Y2CuAl (Fm-3m) was studied in PET-OMAD-S (machine-learned potential) (remark: without LO-TO splitting), where its ω_max(Γ) equals 249 cm-1.
MgZn4Se2Te3 (R3m) was studied in DFT-HSE06, where its density ρ equals 5.015 g/cm3, its average distance from each atom to its closest neighbor equals 2.558 Å, its unit-cell edge length a equals 4.263 Å, its unit-cell parameter c equals 52.16 Å and its mean bond length between the Mg site and its 4 nearest neighbours equals 2.642 Å.
PtTe (#166) (-0.8% biaxial strain parallel to (0001)) was studied in rVV10, where its lowest zone-centre optic mode frequency (negative when imaginary) equals 81.10 cm-1.
Within r²SCAN+D3(BJ), Zn₂SiGeSe₆ (#146) (uniaxial [0001] strain of +1.5%) is found to have an average strain perpendicular to the loading direction of -0.086 %.
Mg₂SiTeSe₃ (#8) was studied in SevenNet-0 (machine-learned potential), where its formation enthalpy equals -0.8 eV atom⁻¹.
Within DFT-HSE06, Cd3InGa2P3Se3 (Cm) is found to have a mean separation ⟨d⟩ between indium and its 4 closest neighbors of 2.593 Å and a mean separation ⟨d⟩ between gallium and its 4 closest neighbors of 2.426 Å.
Ca₂SnTe₃ (#71) (uniaxial [010] strain of -2%) was studied in DFT-PBEsol, where its lowest zone-centre optic mode frequency (negative when imaginary) equals 53.22 cm-1.
Within rVV10, TiSnTaSe₆ (#156) (+2% biaxial strain parallel to (10-10), zero out-of-plane strain) is found to have a lowest zone-centre optic mode frequency (negative when imaginary) of 15.46 cm-1.
TiMoS₃Se (#8) was studied in DFT-HSE06 (remark: doubtful: it includes the strain energy of another functional's geometry), where its formation enthalpy equals -0.9 eV atom⁻¹.
FeBe₃ (#123) was studied in r²SCAN-L (remark: not the ground state; doubtful: it relaxed to a cell whose proportions differ from the given one's by over 8%), where its mean density of states in a window of roughly ±0.4 eV centred on EF equals 0.396 states/eV per atom and its maximum local spin moment equals 1.472 μ_B.
Within DFT-PBEsol, ZrAg₂In (#216) is found to have a mean density of states in a window of roughly ±0.2 eV centred on EF of 0.482 states/eV per atom, an average Fermi velocity of 4.677 10⁵ m/s, an arithmetic mean of the Voigt and Reuss shear moduli of 29.04 GPa, an isotropic Young's modulus in the Voigt–Reuss–Hill (VRH) scheme of 80.19 GPa, an elastic stiffness coefficient c11 of 123.8 GPa and an elastic stiffness coefficient c12 of 106.3 GPa.
Cu₃Sc₂AlO₆ (#12) was studied in PET-MAD-S 1.6 (machine-learned potential), where its polycrystalline shear wave velocity equals 3.516 km/s and its θD from elastic constants equals 516.2 K.